First-principles data

[r2SCAN+rVV10] Cs2Rb3InCl6 (cesium rubidium indium chloride) (space group C2/m): electric field gradient (EFG) Vzz at cesium nuclei = 1.69 ×10²¹ V/m², asymmetry parameter of the electric field gradient at Cs = 0.94, magnitude of the Cs quadrupole coupling constant = 0.140 MHz, max. NQR freq. (Cs) = 0.027 MHz, electric field gradient (EFG) Vzz at indium nuclei = -0.76 ×10²¹ V/m², asymmetry parameter of the electric field gradient at In = 0.78
[DFT-r2SCAN] CaNi2Ga3 intermetallic (space group P6/mmm): cell volume per atom = 15.8 Å^3/atom
[DFT-r2SCAN] 3R-Pr5Ni19: cell volume per atom = 14.4 Å^3/atom
[r2SCAN+rVV10] C24H36N2O6 (space group P-1): calculated smallest valence-to-conduction band separation at the same k-point = 3.03 eV